DFT (r2SCAN) gives Al₃NiSc₃Ge₂(112̄0) surface (space group P6̄2m, hexagonal) (spin-unpolarized) a surface energy σ of 1.4 J m-2.
DFT (r2SCAN) gives GeSe₂ (space group P4₂/nmc, tetragonal) a computed E_P at the smallest direct gap of 1.75 eV.
r2SCAN+rVV10 predicts that K2HgZn2SnTe6 (space group C2/c) has a bulk elastic modulus of 24 GPa.
r2SCAN+rVV10 predicts that Ba3Si4P6 (space group P21/m) has a crystal density of 3.77 g/cc, a formation energy with respect to competing phases of -1 meV/atom and a cohesive energy (E_coh) of 4.46 eV per atom.
phonons at Γ and the response to a field (r2SCAN+rVV10) gives HgAsP (space group P4₁2₁2, tetragonal) (temperature: 600, bands: hse06, carriers: holes, doping: 19) a relative permittivity ε_r (static, AMSET input) of 19.6 and an effective polar-optical-phonon (POP) energy of 9 meV.
r2SCAN with independent particles and HSE06's gap, at 589 nm gives Ba4YBi2TaO12 (space group P2/m) (gap: HSE06, wavelength: 589, thickness: 500) a real part of the refractive index at 589 nm (provided the direct gap exceeds the photon energy) of 2.30 and a birefringence Δn at 589 nm for a photon energy below the direct gap of 0.345.
r2SCAN+U+rVV10 predicts that BaNiO2 (space group Cmcm) has a formation enthalpy of -2.0 eV per atom.
DFT-PBEsol gives HfZrAlSi (space group Amm2) a formation enthalpy of -0.7 eV per atom.